Computed values

Formula; Symmetry; Case; Theory; Remark; Result
Re on W's site beside an adatom of H in free-standing monolayer 2H-WSe2; -; -; r2SCAN+rVV10 + SOC; "the same atoms are lower as another defect; such values missed their lab check"; "E(2+/1+) - E_VBM -0.55 eV; E_CBM - E(2+/1+) 1.97 eV; (+2/+1) transition level referenced to vacuum -5.64 eV; E(1+/0) - E_VBM 0.02 eV; E_CBM - E(1+/0) 1.40 eV; (+1/0) transition level referenced to vacuum -5.07 eV"
wurtzite gallium nitride; -; point defect W_i, minimum-energy configuration at every charge state; HSE; not checked against measurements; "E(4+/3+) - E_VBM 1.03 eV; ∂(ε(+4/+3) − E_VBM)/∂P -9 meV/GPa; pressure coefficient of the energy separation from the (+4/+3) level up to the CBM 47 meV/GPa"
ferroelectric lithium tantalate; R3c, #161; point defect Ni_i; DD-RSH-CAM; "a lower state may be missing; less sure for a partly filled d or f shell; this method missed its lab check"; "E(4+/3+) - E_VBM 1.22 eV; E_CBM - E(4+/3+) 5.40 eV; E(3+/2+) - E_VBM 1.55 eV; E_CBM - E(3+/2+) 5.07 eV; E(2+/0) - E_VBM 6.35 eV; E_CBM - E(2+/0) 0.28 eV"
HfSiO4 (hafnium silicate); I4_1/amd, #141; point defect P_Si, μ_tot(q = -1) = 0 μB, μ_tot(q = -2) = 1 μB; DD-r2SCAN; "it has rearranged away from the named sites; one charge is never the lowest (negative U); the host itself traps this carrier about as well"; "E(1-/2-) - E_VBM 8.00 eV; E_CBM - E(1-/2-) 0.58 eV"